| Formula | Space group | System | Functional | Result |
|---|---|---|---|---|
| orthorhombic AgMg<sub>2</sub>GaSe<sub>4</sub> | Pmn2<sub>1</sub>, #31 | - | DD-r2SCANH with spin-orbit coupling | DD-r2SCANH minimum direct gap minus fundamental gap 0.00 eV |
| trigonal BaMgO<sub>2</sub> | P3<sub>1</sub>21, #152 | - | DD-RSH-CAM with spin-orbit coupling | calculated energy gap 6.34 eV |
| Li2Mo3Te4 | R3 | (10-11) surface | r2SCAN+rVV10 | γ<sub>surf</sub> 0.38 J/m^2 |
| double perovskite Sr<sub>2</sub>CoNbO<sub>6</sub> | Fm-3m, #225 | - | DFT-r2SCAN | calculated energy gap 1.57 eV |